Calculated properties

formula & space group & system & theory & result \\
\hline
LiZrSiP & P4/nmm, No. 129 & (100) face, t$_{film}$ = 3.5 Å & DFT (LDA) & surface energy γ 1.71 J/m^2 \\
magnesium zinc cadmium oxide (MgZn$_3$CdO$_5$) & Cm, No. 8 & - & DFT-PBEsol & enthalpy of formation -1.60 eV per atom \\